Computed values

* Si(111), with one Cl on each top Si atom, etch step (*Si)2SiCl2 + H(g) → (*Si)SiHCl2 + *Si• (H• breaking the Si-Si back bond; once the site has reacted with 1 Cl2), 1.15 nm² cell: HSE06-D3(BJ)//r²SCAN+rVV10 with a CCSD(T) cluster correction (remark: this method missed its lab check on barriers; an adsorbed atom starts beneath the surface; includes the strain of a crowded layer; semilocal DFT tends to lower or remove radicals' barriers; the path was followed in a higher electronic state) energy barrier from the adsorbed state 0.22 eV, energy of the transition state relative to the isolated reactants 0.20 eV, Ea,overall (largest rise from any state to a later one) 0.22 eV
* bixbyite In2O3 in Ia-3, As on O's site, charge +2, spin 1/2, about C1 symmetry: PBEsol on HSE06 geometries (remark: this charge is never the stable one) total net spin on arsenic atoms 0.52 electrons, total net spin on indium atoms 0.09 electrons, total net spin on oxygen atoms 0.39 electrons
* initially bare hexagonal La2O3(0001) after adsorption of 3.3 HBr per nm², removal of one surface atom as LaBr3(g), in-plane supercell area: 1.20 nm2: rev-vdW-DF2//r²SCAN+rVV10 (remark: not checked against measurements; a rebuilt layer, which a real surface needn't reach; an upper bound) energy of removal at the most favourable site found, using surface ligands where any are needed 7.73 eV
* Al3Nb in I4/mmm, D0₂₂-type, [1-10] shear on (110), only the resolved shear stress nonzero: GGA-PBEsol shear force per unit deformed area at 1.4% shear strain 1.10 GPa, shear force per unit deformed area at 3.5% shear strain 2.73 GPa, shear force per unit deformed area at 7% shear strain 5.40 GPa, shear force per unit deformed area at 10.5% shear strain 7.87 GPa, shear force per unit deformed area at 14% shear strain 9.90 GPa, shear force per unit deformed area at 17.5% shear strain 11.3 GPa
* clean germanium (100) surface with p(2×2) dimer buckling, band of the rock of CH3 bonded to N (mixed with the rock of CH3 bonded to C; the lower in wavenumber of 2 such; 4 modes per cell) at the reacting site after the step Hf(NEtMe)4 → Hf(NEtMe)3* + NEtMe*, slab model with a cell area of 1.3 nm²: GGA-PBEsol (remark: not checked against measurements; another conformer than in r2SCAN+rVV10; the product may have lower forms; rough, from few k-points) per-cell infrared absorption intensity summed over x and y in the surface plane 95 km/mol
* a-Al2O3/a-InGaZnO4 stack, O vacancy (charge +2; 3.9 Å into the amorphous InGaZnO4 from the interface; nearest its centre are O at 1.7 Å, Ga at 1.8 Å and O at 1.8 Å) in a stack: PBEsol on HSE06 geometries (remark: atoms' shifts narrowly missed their lab check; one small model of the interface; includes a wider rearrangement of the stack; an unsure alignment) initial-state O 1s BE with the defect minus that without it, for one atom 2.5 Å from the defect center 0.28 eV, initial-state Ga 2p BE with the defect minus that without it, for one atom 2.7 Å from the defect center 0.38 eV, initial-state O 1s BE shift due to the defect for the atom with the lower of 2 distinct values 3.0 Å from its center -0.29 eV, defect-induced O 1s core-level binding energy shift (initial-state approximation, single atom at 3.0 Å from the defect centre, higher-valued of 2 groups there) 0.23 eV, initial-state In 3d BE with the defect minus that without it, for one atom 3.1 Å from the defect center -0.23 eV, initial-state O 1s BE shift due to the defect for the atom with the lower of 2 distinct values 3.2 Å from its center 0.00 eV
* normal Al–O bond near the Al2SiO5/GaN interface on the (0001) face, 1.4 Å into the amorphous Al2SiO5 from interface 1, the Ga face, (0001), of GaN against Al2SiO5, total charge 0, reaction: among the atoms of Al-O + HF, a step that breaks O-H, O-Al, O-Al, Al-F, Al-O and Al-F and forms O-H, Al-O, Al-F and Al-O: RPBE (remark: one path at one site in one model; an end point may not be fully relaxed; not checked against measurements) IS energy referenced to the separated reactants, neutral site and gas-phase HF 1.25 eV
* tetragonal TiSrO3, chromium-on-titanium substitution (Cr_Ti), charge +1, spin 1/2, about C1 symmetry, nucleus: Ti with 6 O at 1.83 to 2.09 Å, 3.94 Å from the atom with the most spin: r²SCAN on HSE06 geometries (remark: not checked against measurements; some of the distortion may be the host's own; the sign means little, as η is near 1) nuclear quadrupole coupling constant CQ of ⁴⁷Ti -3.15 MHz
* otherwise H-covered Ge(001)-2×1, reaction SiH2Cl2(g) → SiH2Cl* + Cl* (dissociative adsorption; SiH2Cl goes to the Ge atom and Cl to the Sn atom) at neighbouring atoms of two dimers in one row (bare Ge and bare Sn), 2.56 nm² cell: r²SCAN+rVV10 (remark: this method missed its lab check on barriers) energy barrier measured from the adsorbed state 0.50 eV, apparent activation energy (TS relative to the separated reactants) -0.01 eV, reverse reaction barrier 1.66 eV, Ea,overall (largest energy increase from any state to a later one) 0.50 eV
* decomposition of surface-bound HCOOH to surface-bound COOH and H on Ru(0001) with 9.8 coadsorbed O atoms per nm², periodic surface cell of 1.02 square nanometres: RPBE//rev-vdW-DF2 (remark: the barrier may be too high, as the path starts above the reactants' lowest state) reaction barrier measured from the adsorbed reactant 1.26 eV, reverse Ea relative to isolated adsorbed products 0.93 eV, difference in gas-referenced transition-state energy between the covered and clean surfaces (covered − clean) 0.78 eV
* HfO2 in Pca21, W on Hf's site, charge +1, spin 1/2, about C1 symmetry, nucleus: Hf with 7 O at 2.03 to 2.26 Å, 3.48 Å from the atom with the most spin: HSE (remark: hardly checked against measurements for such a metal; the electron may be partly the host's own; the isotropic part lacks core polarization) isotropic component of the ¹⁷⁷Hf hyperfine tensor 8.80 MHz, ¹⁷⁷Hf dipolar HFC A_dip (A∥ = A_iso + 2A_dip) 0.40 MHz
* defect complex of C_O and H near the interface of amorphous Al2O3 on amorphous In3GaZn2O8, 5.3 Å deep in a-In3GaZn2O8, measured from interface 1: HISS (remark: one site in one model; shallow levels aren't counted; the passivant doesn't stay bonded at the defect; includes a wider rearrangement of the stack; its depth differs with its charge) q(EF = E_VBM), a-In3GaZn2O8 7 e, q(EF = E_CBM), a-In3GaZn2O8 5 e
* amorphous In-Ga-Zn-O (In:Ga:Zn = 4:1:1), Ga atom (bonded to 4 O; 2.35 Å from the defect) at an O vacancy holding two H (charge 0; as two H on metals; the missing O was bonded to 4 In; nearest metals In at 2.1 Å, In at 2.2 Å, In at 2.3 Å, In at 2.4 Å and Ga at 3.2 Å): LAK on r²SCAN geometries (remark: such values missed their lab check; a learned potential made the glass) C_Q (e²qQ/h) of ⁷¹Ga 14.5 MHz
* VSi2 in P6222, interstitial P, most stable site, P next to 4 Si and 4 V: r²SCAN QTAIM atomic charge q(P) -2.35 e, volume of the P atom's Bader basin 17.5 Å³
* encounter complex of PtCl2(CO)2 and (CH3)2NNH2 in the gas-phase protolysis yielding Pt(CH3N(CH3)NH)Cl(CO)2 and HCl, singlet spin state: r²SCAN-D4//ωB97X-D3(BJ) (remark: not checked against measurements) enthalpy at 298 K with respect to the infinitely separated reactants -39.1 kJ mol⁻¹
* a-InZnO (In:Zn = 1:1), In atom (bonded to 6 O; to 5 O without the defect; 3.76 Å from the defect) at an O vacancy holding one H (charge -1; as H on metal; the missing O was bonded to 3 In; nearest metals In at 2.1 Å, In at 2.2 Å, In at 2.3 Å, Zn at 3.1 Å and Zn at 3.2 Å): LAK on r²SCAN geometries (remark: such values missed their lab check, which had only other elements; a learned potential made the glass; it may ionize in a larger cell; metals trap two of the electrons, and in HSE06 such forms are almost never as stable as charge +1) ¹¹⁵In C_Q -344 MHz